O vacancy near the amorphous HfO2/amorphous InGaZn4O7 interface (z = 3.7 Å into a-HfO2 (z = 0 at interface 1), bonding neighbors: 3 Hf) was studied in HSE06 (remark: one site in one model; shallow levels aren't counted; the defect moves or rebonds away from this site; a lower structure may be missing), where its q for E_VBM ≤ EF ≤ E_CBM in a-InGaZn4O7 equals 2 e.